Calculations on CoAuO₂ (cobalt gold oxide) [R-3m] with DFT-PBEsol yield a density of 11.09 g/cm³, an energy above competing phases of -8 meV/atom and a states at Fermi level of 0.10 per eV per atom. Calculations on PtSi₂ (platinum silicide) [Pnnm] with r2SCAN, from the Fermi surface yield a mean plasma frequency of 3.96 eV. With r2SCAN+rVV10, we obtain for Bi₄CuRh₄SnIr₃Te₃Se₈ [R3] a shear modulus of 65 GPa and a Young's modulus of 164 GPa. Calculations on HfNb₆Mo₅ intermetallic [P3m1] with anisotropic Eliashberg theory in PBEsol yield a superconducting temperature by anisotropic Eliashberg theory of 1.4 K.